Computed values

Crystal; Symmetry; Case; Theory; Remark; Result
surface reaction SiH2Cl2_ads → SiH2Cl_ads + Cl_ads on single-crystal Rh(211); -; -; r2SCAN+rVV10//rev-vdW-DF2; "not checked against measurements; a bond is so stretched that an adsorbate may be little more than its pieces; the slab's lower magnetic state isn't used"; ΔE_rxn (species adsorbed separately) -2.47 eV
substrate-free Hf0.5Zr0.5O2 film with a thickness of 8 cation layers, cut parallel to the (011) plane of the polar Pca21 crystal; -; polarization along the c axis, alternating Hf/Zr layers, coverage of 1 HF per 37 Å² on each surface; r2SCAN+rVV10; "not checked against measurements; it may have no barrier to the lower form; sensitive to the arrangement of H; only metastable; the k-mesh can miss a band edge"; "electron affinity from the bulk CBM at the positive polar surface 2.44 eV; χ (bulk CBM, P⁻ surface) 4.38 eV"
aqueous cleavage of the Si-Si bond of SiH3-SiH3 (a cluster model of silicon) by F⁻; -; associative pathway, 3 additional explicit waters, etchant concentration 1 mol/L; PBE0-D3(BJ)/SMD//B3LYP-D4; "this method missed its lab check; no saddle was found, so a constrained structure stands in for it; in ωB97M-V/SMD it lies below a neighboring minimum, so is no barrier from that side"; ΔG‡ of TS2 (Si–Si scission, 25 °C) measured from the separated reactants 90.0 kJ mol⁻¹
non-crystalline Si3N4 with 4.3 surface NH2 and 4.3 surface NH per square nanometer; -; "reaction [C4H10O3Si]H* + RuO4 → [C4H10O3Si]ORuO2(OH)* at a full inhibitor layer of butyltrihydroxysilane (bound by Si(nBu)(OH)3 + NH2* → SiC4H11O3* + NH3; 3.4 per nm²), less one molecule per cell,, 1.16 nm² periodic slab, gas held at 10 Pa"; transition-state theory on HSE06-D3(BJ)//r2SCAN+rVV10; "not checked against measurements; its edge-sharing tetrahedra may be unusually reactive; one patch of a glass that a learned potential made; the reference layer relaxed to a lower form; the slab has a lower form; with estimated vibrations"; "log10(r_net / s⁻¹) per site at 150 °C, competing reactions neglected -3.6; log10(r_net / s⁻¹) per site at 250 °C, competing reactions neglected -2.7; log10(r_net / s⁻¹) per site at 350 °C, competing reactions neglected -2.0"
bare Mo(110); -; "reaction SiMe(NMe2)3 → C7H20N3Si* + H* (by C-H scission; SiMe(NMe2)3 = tris(dimethylamino)(methyl)silane), 1.12 nm² cell"; optB88-vdW//r2SCAN+rVV10; not checked against measurements; ΔE_rxn (separated reactants → adsorbed products, surface annealed) -2.30 eV
aqueous equilibrium [Ce(H2O)9]⁴⁺ + HO2⁻ ⇌ [Ce(HO2)(H2O)7]³⁺ + 2 H2O; -; ligand, in any protonation state: peroxide; PBE0-D3(BJ)/SMD//B3LYP-D4 with 12 explicit outer waters; "the same calculation in ωB97M-V/SMD missed its lab check; the method's mean absolute error on like measurements is 2.2 log units"; log K for binding at 25 °C 17.6
AlH adsorbed on the W (110) facet; -; -; rev-vdW-DF2; -; "shortest Al-W distance (adsorbate Al, surface W) 2.56 angstrom; shortest H-W distance (adsorbate H, surface W) 1.86 angstrom; d_Al–H of the adsorbed species 1.77 angstrom"
isolated Al⁰–Ba⁰ atom pair; -; most stable electronic state found; scalar-relativistic r2SCAN; -; "HOMO energy at 0.6 Å -3.61 eV; HOMO energy at 0.7 Å -3.67 eV; HOMO energy at 0.8 Å -3.39 eV; HOMO energy at 0.9 Å -3.40 eV; HOMO energy at 1 Å -3.23 eV; HOMO energy at 1.1 Å -3.89 eV"
amorphous In-Ga-Zn-O (In:Ga:Zn = 1:3:6); -; "nearest metal to an H on metal at an O vacancy holding one H (charge -1; with two electrons trapped on metals)"; HSE06 ΔSCF on r2SCAN geometries; "not checked against measurements; a learned potential made the glass; without the cell's charged background, about 0.2 eV higher per unit of positive charge; some sites may ionize in a larger cell; some sites include a lasting rearrangement of the glass; most sites are probably less stable than at charge +1"; "Zn 2p BE shift vs. the defect-free film's Zn mean (average of 4 Zn sites) -0.12 eV; Zn 2p CLS (min. of 4 Zn sites, site BE minus average Zn BE in the defect-free film) -0.36 eV; Eb(Zn 2p, highest of 4 Zn sites) − Eb(Zn 2p, defect-free film mean) -0.02 eV"
diamond cubic Si; Fd-3m; Te on Si's site, charge 0, atom: Te with 4 Si at 2.64 to 2.68 Å, part of the defect; HSE06 ΔSCF on r2SCAN geometries; "such values missed their lab check, which had only other elements; one k-point can split like atoms by about 0.3 eV; less sure, as charge may have moved towards the hole"; Te 3d BE shift referenced to the tellurium-on-silicon defect with charge +2 -1.28 eV
copper replacing one molybdenum atom 4.6 Å beneath the silicon-terminated (10-11) face of hexagonal MoSi2; -; -; rev-vdW-DF2; this method missed its lab check on pure metals; ΔE_sub (Cu from Cu(s), Mo to Mo(s)) 2.73 eV
Al3Sc (scandium trialuminide); No. 221; -; RPBE on rescaled r2SCAN geometries; not checked against measurements; bulk ballistic G/A along [1-21] (T = 300 K) 0.556 ×10¹⁵ S/m²